First-principles data

## monoclinic HfO2, vacant O site neighboring substitutional Nb on the Hf site, charge +2, spin 1/2, on the O site with 3 Hf at a mean 2.08 Å, about C1 symmetry, nucleus: O with 1 Nb at 2.02 Å and 3 Hf at 2.17 to 2.30 Å, 2.02 Å from the atom with the most spin
HSE06 results
¹⁷O HFC principal value A_ii (lowest in magnitude): -4.88 MHz
¹⁷O HFC principal value A_ii (second largest in magnitude): -4.92 MHz
oxygen-17 hyperfine interaction tensor eigenvalue farthest from zero: -15.4 MHz
core-polarization contribution to the ¹⁷O isotropic hyperfine coupling constant: 1.50 MHz

## protonolysis reaction SiBr2Cl2(g) + HCl(g) → SiBrCl3(g) + HBr(g)
PW6B95-D3(BJ)//ωB97X-D3(BJ) results
remark: the same calculation in ωB97M-V missed its lab check on activation energies
singlet TS enthalpy relative to isolated reactants (T = 298 K): 155.0 kJ mol⁻¹

## silicon (100) surface (2×1) whose dimers each carry one hydrogen atom and one NH2 group, with all the groups on the same side of the row, surface Si atom (bonded to H and 2 Si, and to C of the adsorbate; 1.6 Å below the adsorbate-free surface's top heavy atom) beside reacted CO2 (inserted into a surface Si-Si bond), adsorption density 0.85 nm⁻²
r2SCAN on r2SCAN+rVV10 geometries results
remark: other products may be lower
Q_Bader of Si (ground state): 1.08 e
Bader charge on Si in the core-hole state, including the charge of the hole: 0.01 e

## HfC (No. 225), Ru solute, rich limits from the elemental reference phases or the onset of spontaneous vacancy formation, neglecting secondary compound phases
RPBE on r2SCAN geometries results
remark: the same calculation in r2SCAN missed its lab check; this route is in doubt
Hf-rich equilibrium activation enthalpy of diffusion via V_Hf, with its most stable site as the zero of energy: 10.52 eV
activation energy for Hf-vacancy-mediated diffusion at equilibrium under C-rich conditions, referenced to the most stable site: 9.40 eV

## amorphous Ga-Zn-O with Ga:Zn = 1:1, O atom (bonded to 2 Ga and 1 Zn; 3.17 Å from the defect) at an O vacancy holding one H (charge -1; as H on metal; the missing O was bonded to 2 Ga and 1 Zn; nearest metals Ga at 1.2 Å, Ga at 1.7 Å, Zn at 2.7 Å, Ga at 3.5 Å and Zn at 3.6 Å)
r2SCAN results
remark: such values missed their lab check; a learned potential made the glass; metals trap two of the electrons
nuclear quadrupole coupling constant C_Q of ¹⁷O: 5.16 MHz
EFG asymmetry parameter η: 0.46

## V_O defect in the interface region of a-ZrO2 on a-Al2O3, a-Al2O3 side, 1.9 Å from interface 1, site with 3 Al nearest neighbors
HSE06 results
remark: one site in one model; includes a wider rearrangement of the stack; not converged with the cell's size; a lower structure may be missing; this method missed its lab check
Hubbard U of the defect level, U_eff, with q = +1 as the middle charge state: -3.04 eV

## reaction MoH2(EtCp)2* → MoH(EtCp)2* + H* on Mo(110) precovered with 1.7 (EtCp) per nm², lateral cell area: 1.75 nm²
rev-vdW-DF2 results
length of the breaking Mo-H bond in the transition state: 2.44 Å
rigid-slab imaginary frequency at the first-order saddle point, given as a positive number: 281 1/cm
Q_ads^TS (Bader, net): -1.85 e
ZPE correction to E_a,fwd: -0.05 eV

## α-Al2O3 (R-3c), Ga on Al's site next to interstitial O, charge -1, spin 1/2, about C1 symmetry, nucleus: Al with 6 O at 1.83 to 2.05 Å, 1.85 Å from the atom with the most spin
r2SCAN on HSE06 geometries results
remark: this charge is never the stable one
²⁷Al quadrupolar coupling constant: -7.34 MHz
spin density integrated over the atom's Voronoi cell: -0.004 electrons

## Ga2O3 in the amorphous phase, O atom (bonded to 3 Ga; 2.09 Å from the defect) at an O vacancy holding one H (charge -1; as H on metal; the missing O was bonded to 3 Ga; nearest metals Ga at 1.4 Å, Ga at 1.7 Å, Ga at 2.1 Å, Ga at 3.1 Å and Ga at 3.5 Å)
LAK on r2SCAN geometries results
remark: such values missed their lab check; a learned potential made the glass; metals trap two of the electrons
nuclear quadrupole coupling constant C_Q of ¹⁷O: 4.23 MHz

## amorphous 1:2:1 indium-gallium-zinc oxide, Ga atom (bonded to 4 O; 3.16 Å from the defect) at an O vacancy (charge 0; the missing O was bonded to 1 In, 1 Ga and 1 Zn; nearest metals Ga at 1.7 Å, Zn at 1.7 Å, In at 2.9 Å, Ga at 3.1 Å and Ga at 3.2 Å)
LAK on r2SCAN geometries results
remark: such values missed their lab check; a learned potential made the glass; includes a lasting rearrangement of the glass
nuclear quadrupole coupling constant C_Q of ⁷¹Ga: -22.7 MHz

## amorphous In-Zn-O with In:Zn = 1:1, O atom (of those within 4 Å) whose 1s level changes most at an O vacancy holding one H (charge -1; with two electrons trapped on metals)
HSE06 on r2SCAN geometries results
remark: such values missed their lab check; a learned potential made the glass; most sites may ionize in a larger cell; some sites aren't minima in HSE06; most sites are probably less stable than at charge +1
absolute value of C_Q(¹⁷O), averaged over 18 sites: 3.17 MHz
lowest absolute value of C_Q(¹⁷O) across 18 sites: 2.00 MHz
maximum magnitude of the ¹⁷O quadrupolar coupling constant C_Q over 18 sites: 5.14 MHz
spread (1 s.d.) in the absolute value of the nuclear quadrupole coupling constant C_Q of ¹⁷O among 18 sites: 0.81 MHz
¹⁷O NMR quadrupolar coupling magnitude abs(C_Q), averaged over the 8 sites with 2 O–In and 2 O–Zn bonds each: 3.02 MHz
¹⁷O NMR quadrupolar coupling magnitude abs(C_Q), averaged over the 3 sites with 3 O–In and 1 O–Zn bonds each: 2.82 MHz

## amorphous 1:3:6 indium-gallium-zinc oxide, In atom (bonded to 4 O; 3.96 Å from the defect) at an O vacancy holding two H (charge 0; as two H on metals; the missing O was bonded to 4 Zn; nearest metals Zn at 1.8 Å, Zn at 2.1 Å, Zn at 2.4 Å, Zn at 2.8 Å and Ga at 3.4 Å)
r2SCAN results
remark: not checked against measurements; a learned potential made the glass; with the core hole its sign may differ
In 1s binding energy shift in the initial-state approximation, relative to the In mean in the pristine film: 0.47 eV
initial-state ΔBE(In 1s) vs. the same atom without the defect: 0.16 eV

## 4H-SiC(0001), with one H on each top Si atom, F atom (bonded to Si of the surface; accepting an H bond from F) of reacted F2 (split into F (on Si) and HF (with H from the slab, with no bond to the surface)), coverage 1.02 per nm²
r2SCAN+rVV10 results
remark: other products may be lower
fluorine–silicon bond distance to the surface: 1.62 Å
H···acceptor distance of the hydrogen bond accepted from F: 1.79 Å
height z (z = 0 at the top heavy atom of the adsorbate-free surface): 1.6 Å

## reaction Ru(CH3)Cp(CO)2* → RuCp(CO)2* + CH3* on Ru(0001) precovered with 1.9 (Cp) per nm², lateral cell area: 1.59 nm²
RPBE//rev-vdW-DF2 results
remark: the clean surface's value is doubtful
ΔΔE_TS (covered − clean, each vs. gas phase): 0.75 eV

## polar orthorhombic Hf0.5Zr0.5O2(001) thin film (space group Pca2_1) with silicon-terminated CoSi2(001) top and bottom electrodes shorted together, 8 cation planes thick, ordered alloy, fluorite-type CoSi2 strained to fit the film, abrupt single-domain model, polarization counted from cubic fluorite, with 1/2 O added for each outermost cation at its top interface, polarized away from the top interface
LDA on r2SCAN+rVV10 geometries results
remark: the same calculation in HSE06 missed its lab check; the electrode is strained by up to 5.1%
electron barrier height for polarization directed away from the interface: 2.12 eV
conduction-band offset from the electrode Fermi level (P toward the interface): 1.39 eV
hole SBH at the interface on the tail side of the polarization vector: 1.84 eV
hole barrier Φ_h at the interface with positive bound polarization charge: 2.57 eV

## solid Ga(C8H14NO)(NMe2)2 (C8H14NO has SMILES CC([O-])=CC(C)=NC(C)C), molecular crystal, space group P21/c, 4 formula units per primitive cell
r2SCAN-D4//rev-vdW-DF2 results
remark: the same calculation in rev-vdW-DF2 missed its lab check on differences between like compounds; melting and decomposition are ignored; this method overstates metal-organics' vapor pressures, on average over tenfold
log₁₀[p_vap(25 °C)/Pa]: -0.3
log₁₀[p_vap(50 °C)/Pa]: 1.1
log₁₀[p_vap(100 °C)/Pa]: 3.5
log₁₀[p_vap(150 °C)/Pa]: 5.3
sublimation point at 1 Torr: 342 K

## reaction Co(iPr-amd)2* → Co(CH3CH(CH3)NC(CH2)NCH(CH3)CH3)(iPr-amd)* + H* on Si-terminated CoSi2(111) precovered with 6.1 H per nm², 1.49 nm² cell, iPr-amd: N,N'-diisopropylacetamidinate
harmonic transition-state theory on optB88-vdW//rev-vdW-DF2 results
remark: the same calculation in rev-vdW-DF2 missed its lab check on clean surfaces' barriers; may be too fast, as any rise to the separated fragments isn't counted
log10 of the rate constant of the forward reaction in s⁻¹ at 200 °C: 4.9
log10 of the rate constant of the forward reaction in s⁻¹ at 300 °C: 6.2
log10 of the rate constant of the forward reaction in s⁻¹ at 400 °C: 7.2

## In-site-doped In2O3 (Ia-3) with [P]/([P] + [In]) = 3.12% (9.5×10²⁰ cm⁻³), periodically repeated neutral dopants, site with 6 O neighbors and point symmetry 2, r2SCAN lattice constants of the pristine host, no SOC
r2SCAN results
remark: not checked against measurements
dopant-induced VB edge shift (host-core reference): -0.084 eV
unfolded spectral weight of the valence band maximum: 74 %
P contribution to the valence band maximum: 0.0 %
change in CBM energy due to doping, with the host atom cores as reference: -0.154 eV
fraction of spectral weight preserved at the conduction band edge: 91 %
P share of the CB edge: 0.7 %

## InGaZnO4 (P2/m), N on O's site next to Zn on Ga's site, with its cations ordered, on the O site with 2 Ga + 2 Zn neighbours at a mean 1.99 Å, net spin 2 μB at charge +2 and 1 μB at charge +1, in a metastable form at charge +1
HSE06 + one-dimensional multiphonon theory results
remark: one charge is never the lowest (negative U); depends on where the coupling is taken; such values missed their lab check badly, and real capture can be far faster
direct multiphonon-emission cross section for valence-band hole capture at 300 K, q = +1: 2.2e-21 cm²
direct multiphonon-emission cross section for valence-band hole capture at 150 K, q = +1: 1.2e-22 cm²
direct multiphonon-emission cross section for valence-band hole capture at 450 K, q = +1: 9.6e-21 cm²
C_p (300 K, direct multiphonon capture, defect charge q = +1 before capture): 1.8e-14 cm³/s
E_a(σ_p) near 300 K, q = +1 before capture: 0.10 eV

## α-cristobalite SiO2(101) surface with 2.4 trimethylsiloxy and 2.4 OH groups per nm², band of the rock of CH3 bonded to Si (mixed with the antisymmetric Si-C stretch of CH3 bonded to Si; the 3rd highest in wavenumber of 3 such; 2 modes per cell) at the reacting site after the step O-H* + SiMe3(NMe2) → O-SiMe3* + HNMe2, A_cell = 1.6 nm²
PBEsol results
remark: not checked against measurements; one of several forms of this termination; the product may have lower forms; less sure, as it couples to atoms that were held
infrared intensity per cell for polarization perpendicular to the surface: 0.5 km/mol

## Al3Zr (I4/mmm), free-standing 0.44 nm thick (101) film, D023 structure, 9 atomic layers, both faces Al-terminated and cut 0.49 Å above the next Al layer, 300 K, current along [010]
PBEsol + non-self-consistent spin-orbit coupling on rescaled r2SCAN geometries results
remark: not checked against measurements; the relaxation wasn't fully converged; functionals differ widely on its moments
ballistic conductance normalised to width: 3.30 G₀/nm
Sharvin conductance per unit cross section G_Sh/A: 0.585 ×10¹⁵ S/m²
conductance per unit cross section relative to bulk in the ballistic limit: 1.32
σ/σ_bulk in the constant relaxation time approximation with τ = τ_bulk: 0.501

## amorphous In-Ga-Zn oxide (In:Ga:Zn = 2:1:3), H atom (neighbours Zn at 1.74 Å (which has 5 O), Zn at 1.76 Å (4 O), In at 2.27 Å (5 O); nearest O at 2.72 and 2.74 Å) at an O vacancy holding one H (charge +1; as H on metal; the missing O was bonded to 1 In, 1 Ga and 2 Zn; nearest metals Zn at 1.8 Å, Zn at 1.9 Å, In at 2.2 Å, Ga at 2.3 Å and Zn at 3.4 Å)
r2SCAN results
remark: such values missed their lab check, which had only other elements; a learned potential made the glass; the sign means little, as η is near 1
electric quadrupole coupling constant C_Q of the ²H nucleus: 0.040 MHz
EFG asymmetry parameter η: 0.89

## atomic Al adsorbed on Al/Sc-terminated Al3Sc(111) precovered with 15.3 Al per nm², lateral cell area: 2.03 nm²
rev-vdW-DF2 results
remark: an adsorbed state may be short-lived
work function change upon adsorption, ΔΦ: -0.01 eV
largest harmonic frequency of the adsorbed species: 217 1/cm

## gaseous Bi(OtBu), name: (tert-butoxo)bismuth
G0W0@ωB97X-D3(BJ)//ωB97X-D3(BJ) results
remark: not checked against measurements
ionisation energy of occupied level 7, counted from the highest, degenerate levels grouped: 12.6 eV
ionisation energy of occupied level 8, counted from the highest, degenerate levels grouped: 13.1 eV
ionisation energy of occupied level 9, counted from the highest, degenerate levels grouped: 13.9 eV
ionisation energy of occupied level 10, counted from the highest, degenerate levels grouped: 15.2 eV
ionisation energy of occupied level 11, counted from the highest, degenerate levels grouped: 15.4 eV
ionisation energy of occupied level 12, counted from the highest, degenerate levels grouped: 16.8 eV